First-principles data

We ran PBEsol on HSE06 geometries on a Zr–Mg defect pair (Zr_{Al}–Mg_{Al}) in AlN (charge -1, spin 1/2, about Cs symmetry, nucleus: Al with 4 N at 1.87 to 1.88 Å, 2.96 Å from the atom with the most spin, mean of 2 alike) and found that its ²⁷Al quadrupolar coupling constant is 2.94 MHz and its Voronoi atomic spin population ρ is 0.021 electrons.